Within r²SCAN+U, CoLiO2 (Pna21, No. 33) is found to have a magnetic moment of 0.0 μB per atom.
Within r²SCAN+U, Co3O6Sr (C2, No. 5) is found to have a magnetic moment of 0.0 μB per atom.
Within GGA-PBEsol, C2Sr (C2/m, No. 12) is found to have a magnetic moment of 0.0 μB per atom.
Within r²SCAN+rVV10, BiS5Sb2 (Ama2, No. 40) is found to have a magnetic moment of 0.0 μB per atom.
Within r²SCAN, Ta3Co5B2 (P4/mbm) is found to have a magnetic moment of 0.0 μB per atom.
Within r²SCAN, As2CuYZn (P3m1, No. 156) is found to have a magnetic moment of 0.0 μB per atom.
Within r²SCAN+U, AlO4Ru (I41md, No. 109) is found to have a magnetic moment of 0.0 μB per atom.
Within r²SCAN, Ag2BaMnO6 (P1, No. 1) (remark: the magnetic order is undecided) is found to have a magnetic moment of 0.1 μB per atom.
Ce2H6Y (I4/mmm, No. 139) was studied in r²SCAN (remark: the magnetic order is undecided), where its magnetic moment equals 0.0 μB per atom.
HfMnZn2 (P21/m, No. 11) was studied in r²SCAN, where its magnetic moment equals 0.0 μB per atom.
Within r²SCAN, AgCs3O (Pm-3m, No. 221) is found to have a magnetic moment of 0.0 μB per atom.
BeHgSe2 (P42/m, No. 84) was studied in r²SCAN+rVV10, where its magnetic moment equals 0.0 μB per atom.